Calculated properties

amorphous gallium-zinc oxide (2:1 Ga:Zn), Zn atom (bonded to 4 O at 1.85 to 2.09 Å), pristine, quenched model 8 by r2SCAN with semicore states (remark: such values missed their lab check; a learned potential made the glass) -> ⁶⁷Zn quadrupolar coupling constant C_Q -26.5 MHz
V_O near the a-Al₂O₃/1L-WSe₂ interface, at a depth of 4.8 Å in amorphous Al₂O₃ from interface 1, 3-fold coordinated by Al by TASK (remark: one site in one model; includes a wider rearrangement of the stack; a lower structure may be missing; the same calculation in HSE06 missed its lab check) -> (+2/0) charge transition level above the VBM of monolayer WSe₂ 0.94 eV
Ge_1 on clean ZrN(100) by r2SCAN+rVV10 (remark: this method missed its lab check on barriers; the program warned about an electronic state) -> lowest hopping diffusion barrier 1.703 eV
cleavage of the Si-C bond in SiF₃-CH₂NH₂ by aqueous F⁻, a cluster model for as-deposited and plasma-treated low-k dielectrics, plus 3 explicit H2O, etchant conc. 1 M, proceeding associatively by DLPNO-CCSD(T)/CBS//B3LYP-D4 plus ωB97M-V/SMD solvation (remark: this method missed its lab check; no saddle was found, so a constrained structure stands in for it) -> ΔG‡(TS1) vs. separated reactants (Si–O formation + H transfer, 25 °C) 48.7 kJ mol⁻¹
Ta₂AlC (P6₃/mmc), titanium diffusing by the vacancy mechanism, Ti substituting for Al together with an Al vacancy as the initial state, whose lowest-energy solute-vacancy complex places Ti on an Ta site by RPBE on r2SCAN geometries (remark: the same calculation in r2SCAN missed its lab check) -> activation energy of diffusion at a fixed vacancy concentration 1.15 eV
Ti substituting for Si at the coincidence interface of tetragonal WSi2(110) with Ti-terminated TiN(111), one solute atom per 0.71 nm², matched at 4:9 surface cells, rotated by 0.2°, TiN strained by 1.2% and 0.4% by GGA-PBEsol (remark: the same calculation in r2SCAN missed its lab check; an idealized interface, with no sites tried inside the TiN; the conductor would break within itself first) -> Rice-Wang change in cleavage work per impurity atom (negative when embrittling), impurity left on the TiN side of the cleaved interface 2.18 eV
Br-substituted hydroxylated rutile SnO₂(110) (4.7 terminal and 4.7 bridge-bonded OH per nm², 2.3 OH per nm² replaced by Br), 1.29 nm² slab cell by RPBE//r2SCAN+rVV10 (remark: sensitive to the slab's thickness) -> surface-modification-induced change in vacuum level relative to the electrostatic potential at the slab center 0.47 eV
zinc blende AlAs, missing arsenic atom paired with tellurium on the arsenic site (V(As)–Te(As)), lowest formation energy configuration for each q by DD-r2SCAN (remark: not checked against measurements) -> minimum principal component of the elastic dipole tensor for q = 0 (positive = expansive) -11.5 eV, P_2 (q = 0), elastic dipole tensor eigenvalue with P_1 ≤ P_2 ≤ P_3 (positive for expansion) -9.2 eV, elastic dipole tensor, max. principal value (q = 0, > 0 for expansion) 3.3 eV